DFT results

1. Nb4SiGe3Se4 (I-42m): rVV10 (remark: doubtful: the cell and its end members may not have kept one structure) ΔE_mix vs. P4/nmm NbSiSe and P4/nmm NbGeSe -1.350 meV per atom